At the WC level, monoclinic SnHgAs2 (Cm, No. 8) (remark: doubtful) shows a DOS within ~0.4 eV of E_F of 0.195 states/eV per atom.
At the HISS level, Ni5CoCu4Bi2 (Cm) shows a DOS within ~0.4 eV of E_F of 0.255 states/eV per atom, an electron spin polarization in an energy window around E_F of -4.21 % and a maximum local spin moment of 1.982 Bohr magnetons.
According to PBEsol+SOC, cubic Al4CoFeO8 (F-43m, No. 216) (remark: not the ground state) has a DOS within ~0.4 eV of E_F of 0.376 states/eV per atom, a maximum local spin moment of 3.523 Bohr magnetons and a highest atom-resolved orbital moment m_L in absolute value of 0.182 Bohr magnetons.
According to TM, monoclinic Co2PtCuO4 (P2/c, No. 13) (pressurized to 4 GPa) has a DOS within ~0.4 eV of E_F of 0.305 states/eV per atom.
According to GGA-PBEsol, monoclinic Ni2Ru2CoRh (Cm, No. 8) has a DOS within ~0.4 eV of E_F of 1.436 states/eV per atom, an electron spin polarization in an energy window around E_F of -7.22 % and a maximum local spin moment of 1.363 Bohr magnetons.
According to r2SCAN+D3(BJ), AgTe2O5 (C2/c) has a DOS within ~0.4 eV of E_F of 0.245 states/eV per atom.
According to DFT-LDA, TaV2W2Si10 (I4/mmm) has a DOS within ~0.4 eV of E_F of 0.286 states/eV per atom.
According to HSE, trigonal Ge3Si4C5 (P3m1, No. 156) has a DOS within ~0.4 eV of E_F of 0.124 states/eV per atom.